DFT results

hafnium zirconium oxide (HfZrO4) in Pc, no. 7, Mg-Ta pair (Mg_Hf–Ta_Hf), polar orthorhombic phase, Hf and Zr in alternate (001) planes, charge -2, spin 1/2, about C1 symmetry, nucleus: Hf with 7 O at 2.04 to 2.27 Å, 3.8 Å from the atom with the most spin
functional: PBEsol on HSE06 geometries
remark: hardly checked against measurements for such a metal; the isotropic part lacks core polarization
isotropic hyperfine coupling constant of ¹⁷⁷Hf: 1.86 MHz
¹⁷⁷Hf anisotropic hyperfine parameter b (A∥ = a + 2b): 0.47 MHz

monoclinic HfO2 in P21/c, Ba on Hf's site next to C on O's site, charge +1, spin 1/2, on the O site with 3 Hf at a mean 2.08 Å, about C1 symmetry, nucleus: Hf with 6 O at 2.07 to 2.22 Å and 1 C at 2.37 Å, 2.37 Å from the atom with the most spin
functional: PBEsol on HSE06 geometries
remark: this charge is never the stable one; the isotropic part lacks core polarization
isotropic hyperfine coupling constant of ¹⁷⁷Hf: -13.0 MHz
¹⁷⁷Hf anisotropic hyperfine parameter b (A∥ = a + 2b): 1.85 MHz

alpha-Al2O3 in R-3c, Hf on Al's site next to Hf on Al's site, charge +1, spin 1/2, about D3 symmetry, nucleus: Hf with 6 O at 2.01 to 2.15 Å, part of the defect and with the most spin, mean of 2 alike
functional: DD-PBE0 on HSE06 geometries
remark: hardly checked against measurements for such a metal; the orbital term is left out, and may be large; the isotropic part lacks core polarization
isotropic hyperfine coupling constant of ¹⁷⁷Hf: 17.0 MHz
¹⁷⁷Hf anisotropic hyperfine parameter b (A∥ = a + 2b): 4.87 MHz

aluminum nitride (AlN), Hf-vacancy pair (Hf_Al–v_N), charge +1, spin 1/2, about Cs symmetry, nucleus: Hf with 4 N at 2.04 to 2.88 Å, part of the defect and with the most spin
functional: DD-PBE0 on HSE06 geometries
remark: hardly checked against measurements for such a metal; the orbital term is left out, and may be large; the isotropic part lacks core polarization
isotropic hyperfine coupling constant of ¹⁷⁷Hf: 27.5 MHz
¹⁷⁷Hf anisotropic hyperfine parameter b (A∥ = a + 2b): 27.5 MHz

HfSiO4 in I41/amd, no. 141, Al-P pair (Al_Si–P_Si), charge +1, spin 1/2, about Cs symmetry, nucleus: Hf with 8 O at 2.10 to 2.33 Å, 2.33 Å from the atom with the most spin
functional: r²SCAN on HSE06 geometries
remark: the isotropic part lacks core polarization
isotropic hyperfine coupling constant of ¹⁷⁷Hf: -9.98 MHz
¹⁷⁷Hf anisotropic hyperfine parameter b (A∥ = a + 2b): -0.53 MHz